Compound  Space group  System  Functional  Result
monoclinic CdZnS4  P21/c  carriers: holes, per-atom: 0.1  r2SCAN  r2SCAN superconducting transition temperature at a doping of 0.1 holes per atom 0.0 K; r2SCAN-based critical temperature for superconductivity in anisotropic theory under p-type doping of 0.1 holes per atom 0.0 K; λ (r2SCAN, 0.1 holes/atom) 0.24; ω_log (r2SCAN, 0.1 holes/atom) 19.0 meV
rhombohedral Nb2CN  R-3m  -  a learned potential, on a structure that the potential relaxed and DFT didn't  MLIP-relaxed volume (no DFT relaxation) 10.86 A^3/atom; MLFF formation energy E_form of the MLFF-optimised structure without DFT re-optimisation -0.937 eV per atom; energy relative to competing phases from a machine-learning potential, on a geometry optimized with the potential but not with DFT 46 meV/atom